Calculated properties

[mBEEF] Ba2HfMoO6 [Fm-3m], K substituting for Ba, 1 in 8: density of states within about 0.4 eV of the Fermi level = 0.281 states/eV per atom, spin polarisation near the Fermi level = 99.09 %, net spin moment of the cell = 7 μB, largest spin moment on one atom = 1.467 μB
[r²SCAN] TiBaN2 [P4/nmm], neutral H in an interstitial position (H_i), 32-atom simulation cell: largest shift of a host atom = 0.150 Å
[PBEsol+DMFT] Zr6O11 [Pmm2], Nb substituting for Zr (NbZr) (site 3 of 6), 16.7% Nb substitution: largest lasting moment of a d shell in the paramagnet = 0.899 μB, largest instantaneous moment of a d shell = 1.492 μB
[PET-OMat-S+D3(BJ) (machine-learned potential)] Hf2InCuO6 [R3], neutral In on the Hf site (InHf) (site 1 of 2), vs. pure elements, 40 atoms/cell: formation energy = 5.78 eV
[PET-OMAD-S (machine-learned potential)] SrMg2Rh [Cmcm]: bulk modulus = 41 GPa
[GGA-PBEsol] VLiF6 [C2/m], O substituting for F (O_F) (site 2 of 2), 16.7% O substitution: lattice constant a = 9.140 Å, lattice constant b = 5.452 Å, lattice constant c = 5.882 Å, mean distance from the doped site to its nearest neighbour = 1.716 Å, change in volume per atom = 6.280 %
[SevenNet-0 (machine-learned potential)] BiCuO2 [Immm], S substituting for O (SO), 1 of 16 replaced: substitution energy = 2.11 eV
[LDA] NbHfPb2O6 [Fm-3m] (remark: doubtful: it includes the strain energy of another functional's geometry): formation energy = -2.54 eV per atom